## Nb₃WC₂ [Cm], +1% uniaxial strain along [001], other dimensions held
r²SCAN results
D(E) averaged from about 0.2 eV below to about 0.2 eV above EF: 0.392 states/eV per atom
elastic strain energy: 1.836 meV/atom
uniaxial normal stress (compression negative): 4.504 GPa